DFT results

Crystal	Space group	Functional	Conduction-band effective mass [m₀]
trigonal Ge1 O6 Sb1 Tl1	P312, trigonal	r2SCAN meta-GGA	0.18